{"formula": "RbKCl2 (110) surface", "sg": "Fm-3m, cubic", "case": "10.8 Å film", "xc": "LDA", "EA [eV]": 1.70}